According to r2SCAN+rVV10, indium phosphide (100) [F-43m] covered by TiIr3(100) [Pm-3m] has a shortest distance across of 2.30 Å.